Computed values

α-cristobalite SiO2(101) with 4.9 single silanols per nm², band of the umbrella of CH3 bonded to C (one mode per cell) at the reacting site after the step O-H* + Hf(MeCp)2Me(OMe) → O-Hf(MeCp)Me(OMe)* + MeCpH, 1.6 nm² cell
functional: PBEsol
remark: such values missed their lab check in r2SCAN+rVV10; the product may have lower forms
harmonic wavenumber: 1340 cm-1

β-Si3N4(0001) with 6.0 NH2 and 6.0 NH per nm², band of the Si-N stretch of NH2 bonded to Si (mixed with the motion of the slab's own bonds; 4 modes per cell) at the reacting site before the step N-H* + HfCl4 → N-HfCl3* + HCl, 1.5 nm² cell
functional: r2SCAN+rVV10
remark: such values missed their lab check in r2SCAN+rVV10
harmonic wavenumber (intensity-weighted mean): 836 cm-1
harmonic wavenumber with D in place of H: 793 cm-1